MACE-MPA-0 (machine-learned potential) predicts that a (112̄0) slab of HfMoCN (No. 156) (7.5 Å thick) has a surface energy of 2.1 J/m².
MACE-MPA-0 (machine-learned potential) gives a (010) slab of La₂ScInO₆ (No. 14) (11.7 Å thick) a surface energy of 1.0 J/m².
optB88-vdW gives a (112̄0) slab of In₂AlNSb₂ (No. 156) (6.2 Å thick) (remark: doubtful: it includes the strain energy of another functional's geometry) a surface energy of 0.4 J/m².
PET-OMAD-S (machine-learned potential) gives a (110) slab of fcc copper (6.3 Å thick) a surface energy of 2.0 J/m². Experiment gives Cu (Fm-3m) a mean surface energy of 1.67 J/m² (near melting point).
PET-OMAD-S (machine-learned potential) gives a (110) slab of HfPtSi (No. 216) (8.6 Å thick) a surface energy of 2.2 J/m².
MACE-MPA-0 (machine-learned potential) predicts that the (11-20) surface of TaSiC2 (R3m) (4.8 Å film) has a surface energy of 1.8 J/m².
PBEsol+D3(BJ) predicts that a (101̄0) slab of cinnabar mercury telluride (13.7 Å thick) (remark: doubtful: it includes the strain energy of another functional's geometry) has a surface energy of 0.6 J/m².
PET-MAD-S 1.6 (machine-learned potential) gives a (112̄0) slab of ZnSnCTe (No. 160) (5.6 Å thick) a surface energy of -0.4 J/m².
rigid-ion Morse (force field) predicts that a (001) slab of MgO (magnesium oxide) (No. 225) (8.3 Å thick) has a surface energy of 1.1 J/m². In experiments on the (001) surface of MgO (Fm-3m), the surface energy is 1.2 J/m² ((001) face, extrapolated to 0 K).
GGA-PBE predicts that a (112̄0) slab of TiWCP (No. 160) (6.3 Å thick) (remark: doubtful: it includes the strain energy of another functional's geometry) has a surface energy of 2.1 J/m².
SevenNet-0 (machine-learned potential) predicts that the (010) surface of Ru4CoNiAl6 (Cmmm) (12.4 Å film) has a surface energy of 2.1 J/m².
rVV10 predicts that a (001) slab of WGe₂ (tungsten digermanide) (No. 139) (16.6 Å thick) (remark: doubtful: it includes the strain energy of another functional's geometry) has a surface energy of 1.5 J/m².